First-principles data

Formula  Symmetry  System  Theory  Result
orthorhombic HfO₄W(100)  Pmn2₁, no. 31  9.1 Å film  LDA  DOS within ~0.2 eV of E_F 0.238 states/eV per atom
orthorhombic As₂Na₂Pd(100)  Cmcm, no. 63  12.0 Å film  PET-MAD-S 1.6+D3(BJ) (machine-learned potential)  surface energy γ 0.6 J m-2